First-principles data

Calculations on CH3NCH2 adsorbed on the Mo(111) surface with rev-vdW-DF2 yield a zero-point energy change on adsorption of 0 eV, a net Bader charge on the adsorbate of -0.84 e, a work function change on adsorption (one adsorbate per 1.2 nm²) of -0.33 eV and a highest harmonic wavenumber of the adsorbate of 2996 cm-1.
With rev-vdW-DF2, we obtain for adsorbed AlH2(CH3) on Al/Ir-terminated IrAl(110) (remark: a bond is so stretched that an adsorbate may be little more than its pieces) a zero-point energy change on adsorption of 0.07 eV, a net Bader charge on the adsorbate of 0.93 e, a work function change on adsorption (one adsorbate per 1.02 nm²) of -0.59 eV and a highest harmonic wavenumber of the adsorbate of 3028 cm-1.
Calculations on Ru(Me-amd)2(CO)2 adsorbed on Ru(10-15) (Me-amd: N,N'-dimethylacetamidinate) with rev-vdW-DF2 (remark: some starts fell apart, so it may be short-lived) yield a zero-point energy change on adsorption of 0.01 eV, a net Bader charge on the adsorbate of -1.19 e, a work function change on adsorption (one adsorbate per 1.69 nm²) of -0.75 eV and a highest harmonic wavenumber of the adsorbate of 3060 cm-1.
Calculations on Al(N(CH3)2)F2 adsorbed on Al-terminated Al3Ta(110) with rev-vdW-DF2 yield a zero-point energy change on adsorption of 0.02 eV, a net Bader charge on the adsorbate of -0.84 e, a work function change on adsorption (one adsorbate per 1.4 nm²) of 0.00 eV and a highest harmonic wavenumber of the adsorbate of 2996 cm-1.
With rev-vdW-DF2, we obtain for CH3F adsorbed on an aluminum-terminated γ-TiAl(110) slab a zero-point energy change on adsorption of 0.03 eV, a net Bader charge on the adsorbate of -0.10 e, a work function change on adsorption (one adsorbate per 1.37 nm²) of -0.50 eV and a highest harmonic wavenumber of the adsorbate of 3080 cm-1.
Calculations on CO2 adsorbed on the Rh(211) surface with rev-vdW-DF2 yield a zero-point energy change on adsorption of -0.02 eV, a net Bader charge on the adsorbate of -0.83 e, a work function change on adsorption (one adsorbate per 1.07 nm²) of 0.23 eV and a highest harmonic wavenumber of the adsorbate of 1301 cm-1.
Calculations on SiHBr3 bound to the Si-terminated (210) face of HfSi (unit cell with b < c < a) with rev-vdW-DF2 (remark: some starts fell apart, so it may be short-lived) yield a zero-point energy change on adsorption of -0.04 eV, a net Bader charge on the adsorbate of -1.02 e, a work function change on adsorption (one adsorbate per 1.07 nm²) of 0.40 eV and a highest harmonic wavenumber of the adsorbate of 1404 cm-1.
With rev-vdW-DF2, we obtain for WO3 adsorbed on W(110) a zero-point energy change on adsorption of 0.02 eV, a net Bader charge on the adsorbate of -1.21 e, a work function change on adsorption (one adsorbate per 1.14 nm²) of 0.47 eV and a highest harmonic wavenumber of the adsorbate of 949 cm-1.
With rev-vdW-DF2, we obtain for adsorbed CH3F on β-phase Mo2N(001) with a mixed Mo–N termination a zero-point energy change on adsorption of 0.03 eV, a net Bader charge on the adsorbate of -0.04 e, a work function change on adsorption (one adsorbate per 1.08 nm²) of -0.60 eV and a highest harmonic wavenumber of the adsorbate of 3075 cm-1.
With rev-vdW-DF2, we obtain for H2 adspecies on the Si-terminated (011) surface of IrSi (cell axes b < a < c) a zero-point energy change on adsorption of 0.04 eV, a net Bader charge on the adsorbate of -0.01 e, a work function change on adsorption (one adsorbate per 1.57 nm²) of -0.01 eV and a highest harmonic wavenumber of the adsorbate of 4260 cm-1.
With rev-vdW-DF2, we obtain for CH3NHCH2CH2N(CH3)CH3 adsorbed on Ni/Si-terminated NiSi(111) a zero-point energy change on adsorption of 0.11 eV, a net Bader charge on the adsorbate of -0.06 e, a work function change on adsorption (one adsorbate per 1.16 nm²) of -1.92 eV and a highest harmonic wavenumber of the adsorbate of 3152 cm-1.
Calculations on adsorbed CH3CHCH2 on N/Ti-terminated TiN(100) with rev-vdW-DF2 yield a zero-point energy change on adsorption of 0.03 eV, a net Bader charge on the adsorbate of -0.06 e, a work function change on adsorption (one adsorbate per 1.07 nm²) of -0.27 eV and a highest harmonic wavenumber of the adsorbate of 3129 cm-1.
With rev-vdW-DF2, we obtain for SiI3CH3 bound to the Si-terminated (210) face of TiSi (unit cell with b < c < a) (remark: an adsorbate has partly split; some starts fell apart, so it may be short-lived) a zero-point energy change on adsorption of -0.01 eV, a net Bader charge on the adsorbate of -0.81 e, a work function change on adsorption (one adsorbate per 0.97 nm²) of -0.31 eV and a highest harmonic wavenumber of the adsorbate of 3043 cm-1.
Calculations on I2 on the Si-terminated (111) surface of CoSi2 with rev-vdW-DF2 (remark: some starts fell apart, so it may be short-lived) yield a zero-point energy change on adsorption of 0.01 eV, a net Bader charge on the adsorbate of -0.36 e, a work function change on adsorption (one adsorbate per 1.12 nm²) of 0.77 eV and a highest harmonic wavenumber of the adsorbate of 120 cm-1.
Calculations on SiF4 adsorbed on Si-terminated C49-TiSi2(021) (axes a < c < b) with rev-vdW-DF2 yield a zero-point energy change on adsorption of 0.02 eV, a net Bader charge on the adsorbate of -0.06 e, a work function change on adsorption (one adsorbate per 1.36 nm²) of 0.03 eV and a highest harmonic wavenumber of the adsorbate of 978 cm-1.
Calculations on adsorbed CH3CHCH2 on Co/Si-terminated CoSi(100) with rev-vdW-DF2 yield a zero-point energy change on adsorption of 0.05 eV, a net Bader charge on the adsorbate of -0.20 e, a work function change on adsorption (one adsorbate per 1.17 nm²) of -0.40 eV and a highest harmonic wavenumber of the adsorbate of 3067 cm-1.
With rev-vdW-DF2, we obtain for adsorbed AlBr3 on Al/Sc-terminated Al3Sc(111) a zero-point energy change on adsorption of 0 eV, a net Bader charge on the adsorbate of -1.01 e, a work function change on adsorption (one adsorbate per 1.16 nm²) of 0.55 eV and a highest harmonic wavenumber of the adsorbate of 388 cm-1.
Calculations on PtF4 adspecies on the Si-terminated (011) surface of PtSi (cell axes b < a < c) with rev-vdW-DF2 yield a zero-point energy change on adsorption of 0.01 eV, a net Bader charge on the adsorbate of -1.62 e, a work function change on adsorption (one adsorbate per 1.58 nm²) of 0.35 eV and a highest harmonic wavenumber of the adsorbate of 587 cm-1.
With rev-vdW-DF2, we obtain for SiH2Br2(ads) on Si-terminated MoSi2(112), tetragonal phase a zero-point energy change on adsorption of 0.01 eV, a net Bader charge on the adsorbate of 0.00 e, a work function change on adsorption (one adsorbate per 1.24 nm²) of -0.22 eV and a highest harmonic wavenumber of the adsorbate of 2204 cm-1.
Calculations on Al(CH3CH(CH2)CH3)3(ads) on Al3Ti(110) (Al termination) with rev-vdW-DF2 yield a zero-point energy change on adsorption of 0.02 eV, a net Bader charge on the adsorbate of -0.47 e, a work function change on adsorption (one adsorbate per 1.87 nm²) of -0.21 eV and a highest harmonic wavenumber of the adsorbate of 3003 cm-1.
Calculations on CH3CCH on the Al-terminated (100) surface of RuAl with rev-vdW-DF2 (remark: the program warned about an electronic state) yield a zero-point energy change on adsorption of 0.04 eV, a net Bader charge on the adsorbate of -1.48 e, a work function change on adsorption (one adsorbate per 1.07 nm²) of 0.51 eV and a highest harmonic wavenumber of the adsorbate of 2953 cm-1.
With rev-vdW-DF2, we obtain for CH3NH2 adsorbed on Ru/Si-terminated CsCl-type RuSi(110) a zero-point energy change on adsorption of 0.09 eV, a net Bader charge on the adsorbate of 0.13 e, a work function change on adsorption (one adsorbate per 0.97 nm²) of -1.02 eV and a highest harmonic wavenumber of the adsorbate of 3393 cm-1.
With rev-vdW-DF2, we obtain for atomic Cl adsorbed on Si-terminated MnP-type RhSi(011) (axes b < a < c) a zero-point energy change on adsorption of 0.03 eV, a net Bader charge on the adsorbate of -0.73 e, a work function change on adsorption (one adsorbate per 1.58 nm²) of 0.24 eV and a highest harmonic wavenumber of the adsorbate of 320 cm-1.
Calculations on I2 on the Si-terminated (10-12) surface of NbSi2 with rev-vdW-DF2 (remark: some starts fell apart, so it may be short-lived) yield a zero-point energy change on adsorption of 0.01 eV, a net Bader charge on the adsorbate of -0.29 e, a work function change on adsorption (one adsorbate per 1.53 nm²) of 0.64 eV and a highest harmonic wavenumber of the adsorbate of 130 cm-1.